First-principles data

gaseous TiCl3(OSiMe3)⁻ (doublet, anion of: trichloro(trimethylsiloxo)titanium) was studied in ωB97X-D3(BJ), where its Hirshfeld partial charge on titanium equals 0.35 e, its lowest net atomic charge on Cl from Hirshfeld population analysis equals -0.34 e, its maximum Hirshfeld partial charge among the Cl atoms equals -0.33 e, its Hirshfeld charge on the trimethylsiloxo ligand equals -0.36 e, its Hirshfeld spin population on the Ti atom equals 0.89 and its minimum Hirshfeld spin population on any Cl atom equals 0.02. the gas-phase dissociative ionization e⁻ + Hf(OMe)4(PH3) → Hf(OMe)4 + PH3⁺ + 2 e⁻ was studied in r2SCAN-D4//ωB97X-D3(BJ) (remark: not checked against measurements), where its thermochemical reaction threshold ΔE(0 K) equals 9.79 eV. SiBr4* → SiBr3* + Br* on the Si-terminated NbSi2(10-12) surface was studied in rev-vdW-DF2 (remark: not checked against measurements), where its reaction energy for separately adsorbed reactants and products equals -1.55 eV. The reaction O-H* + AlMe2Cl → O-AlMeCl* + CH4 (first ligand exchange) on α-cristobalite SiO2(101) terminated by 4.9 non-geminal single silanol groups per nm² (1.63 nm² cell) was studied in transition-state theory on RPBE//r2SCAN+rVV10 (remark: r2SCAN+rVV10 missed its lab check on barriers), where its base-10 logarithm of the per-site rate (s⁻¹, per free site) of barrier crossing from the gas at 1 Torr and 400 °C equals 0.0, its base-10 logarithm of the rate constant (s⁻¹) at 100 °C, with the adsorbed state as the initial state equals 7.3, its base-10 logarithm of the rate constant (s⁻¹) at 200 °C, with the adsorbed state as the initial state equals 8.6, its base-10 logarithm of the rate constant (s⁻¹) at 300 °C, with the adsorbed state as the initial state equals 9.4 and its base-10 logarithm of the rate constant (s⁻¹) at 400 °C, with the adsorbed state as the initial state equals 10.0. Within DFT (PBEsol), zinc blende GaN co-doped with 4.17% Ca and 4.17% Zr on the cation sites (stress-free, one quasi-random Ga44Ca2Zr2N48 cell) (remark: not checked against measurements) is found to have an a-axis lattice parameter of 4.547 Å. Within transition-state theory on rev-vdW-DF2//r2SCAN+rVV10, dicarbonyl(cyclopentadienyl)(ethyl)ruthenium adsorbed on hydroxylated (-111) surface of monoclinic ZrO2, with 4.5 bridging OH groups per nm² (1.33 nm² cell, gas at 10 Pa) (remark: not checked against measurements) is found to have a log10(equilibrium coverage) of the molecularly adsorbed species at 250 °C, as a fraction of sites and with reactions neglected of -8.8. Within RPBE//rev-vdW-DF2, the reaction RuCp(CO)2* → RuCp(CO)* + CO* on Ru(10-11) (remark: this method puts whole depositions too far uphill) is found to have a reaction energy for separately adsorbed reactants and products of -0.55 eV. Within HSE06-D3(BJ)//r2SCAN+rVV10, the etch step (*N)2SnF2 + HF(g) + H2O(g) → (*N)SnF3···*NH + H2O(g) (HF adding across the Sn-N back bond, with H2O as the proton's relay; once the site has reacted with 1 HF; Sn in place of the reacting Si atom; the site also has a dative bond to *NH2) on β-Si3N4(0001) with NH2 and NH coverages of 6.0 and 6.0 nm⁻² (1.50 nm² cell) is found to have a slab LUMO energy vs. vacuum after reaction, with any gas-phase product removed of -0.98 eV. the gas-phase dissociative ionization e⁻ + GaMe(OH) → Ga(OH) + CH3⁺ + 2 e⁻ was studied in r2SCAN-D4//ωB97X-D3(BJ) (remark: not checked against measurements), where its thermochemical reaction threshold ΔE(0 K) equals 11.07 eV. Within LAK on r2SCAN geometries, an O atom (bonded to 3 Ga; 3.43 Å from the defect) at an O vacancy (charge 0; the missing O was bonded to 3 Ga; nearest metals Ga at 1.5 Å, Ga at 1.7 Å, Ga at 2.0 Å, Ga at 2.8 Å and Ga at 3.1 Å) in amorphous-phase Ga2O3 (remark: such values missed their lab check; a learned potential made the glass) is found to have a nuclear quadrupole coupling constant C_Q of ¹⁷O of 5.91 MHz. The Zn_i defect in pentatitanium trisilicide (P63/mcm, #193) was studied in r2SCAN meta-GGA, where its local magnetic moment on Zn equals 0.03 μB, its defect relaxation volume equals 14.2 Å^3, its shortest zinc-titanium distance equals 2.47 Å and its shortest zinc-silicon distance equals 3.16 Å. Within ωB97M-V/C-PCM//B3LYP-D4, the aqueous cleavage of the Zr-O bond of Zr(OH)3-OSi(OH)3 (a cluster model of a silicate of Zr) by HF with H3O⁺ (3 further explicit waters, etchant at 1 mol/L, its parts already together, a path on which the metal first binds the new group) (remark: this method missed its lab check; the metal has fewer neighbors than in many solids, so may react far more easily than its film; the metal may hold too few waters; ωB97M-V's barriers on metals are below measured ones; forms with a further bridge, which can be much lower, were left out) is found to have an overall free-energy barrier ΔG‡ (25 °C, largest climb from the reactants or any earlier minimum) of 90.4 kJ mol⁻¹ and a log10 of the pseudo-first-order Eyring rate constant per bond in s⁻¹ at 25 °C and 1 mol/L preassociated etchant of -3.0. an O vacancy near the interface of amorphous Al2O3 on bixbyite In2O3(001) (5.1 Å into the amorphous Al2O3 from interface 2, total charge +1, reaction: H in the O vacancy → the vacancy + H on a nearby anion) was studied in r2SCAN + transition-state theory with a kT/h prefactor (remark: one path at one site in one model; an end point may not be fully relaxed; not checked against measurements), where its log10 of the ZPE-corrected forward rate constant in s⁻¹ at 125 °C equals -21.0 and its log10 of the ZPE-corrected forward rate constant in s⁻¹ at 400 °C equals -6.9. The reaction In(HCOO)2* + F* + HCOOH(g) → In(HCOO)3* + HF(g) at a top In atom (originally bonded to 3 O and 3 F) on F-terminated bixbyite In2O3(111) (3.4 F nm⁻²) (1.78 nm² cell) was studied in RPBE//r2SCAN+rVV10 (remark: not checked against measurements; a state may be metastable), where its reaction energy of ligand uptake equals 0.59 eV. Within r2SCAN meta-GGA, ordered Sc-for-Al substitution (1 per 4 Al sites) in aluminum nitride (P63mc, #186) (wurtzite structure, neutral Al3ScN4 cell of symmetry P3m1, Sc fills whole (0001) planes, in shear on (10-10) along [-12-10], other stresses relaxed) is found to have a change in volume when sheared to 1.4% strain of 0.0 %, a change in volume when sheared to 3.5% strain of 0.0 %, a change in volume when sheared to 7% strain of -0.1 %, a change in volume when sheared to 10.5% strain of -0.4 %, a change in volume when sheared to 14% strain of -0.7 % and a change in volume when sheared to 17.5% strain of -1.3 %. Within LAK + Boltzmann transport, bare, step-free CsCl-type RuAl(100) surface with Ru as the terminating layer (primitive surface cell) (remark: the same calculation in r2SCAN missed its lab check on pure metals) is found to have a 1 − p, with p the Fuchs specularity parameter (0 for specular reflection) of 0.031, a (ρ_film − ρ0)·t/2 for a thick film with two identical surfaces of 0.26 μΩ cm nm, a 1 - p, unrelaxed (0 for a specular surface) of 0.015 and a thickness-normalised excess resistivity Δρ·d for one surface of a thick film, 100% diffuse scattering of 8.22 μΩ cm nm.